Calculated properties

* AlAsO4 [P3221], (10-12) surface: r²SCAN valence band maximum below the vacuum level 8.2 eV
* Ba₂SrIr₂O₉ [Cm, #8], (010) face: r²SCAN valence band maximum below the vacuum level 5.2 eV
* Zn₂P₂S [I4̄m2, #119], (112) face: r²SCAN valence band maximum below the vacuum level 5.3 eV
* RbSr₂BiO₅ [Immm, #71], (011) face: r²SCAN valence band maximum below the vacuum level 3.9 eV
* Lu₄Zr₃O₁₂ [P1̄, #2], (111) face: r²SCAN+rVV10 valence band maximum below the vacuum level 6.4 eV
* Al₂Zr₅O₁₃ [P2/m, #10], (011) face: r²SCAN valence band maximum below the vacuum level 7.4 eV
* CaFeScO₄ [P2₁/m, #11], (001) face: r²SCAN+U valence band maximum below the vacuum level 4.8 eV
* LiBO₂ [R3̄m, #166], (011̄2) face: r²SCAN valence band maximum below the vacuum level 7.4 eV
* PbZrO₃ [P4/nmm, #129], (001) face: r²SCAN valence band maximum below the vacuum level 4.9 eV
* Ba₃Sn₂O₅S₂ [I4/mmm, #139], (001) face: r²SCAN+rVV10 valence band maximum below the vacuum level 5.5 eV
* hexagonal antiperovskite Ba₃BiN, (101̄0) face: r²SCAN valence band maximum below the vacuum level 3.2 eV
* Li₃Au₅S₄ [R3̄m, #166], (101̄1) face: r²SCAN valence band maximum below the vacuum level 5.0 eV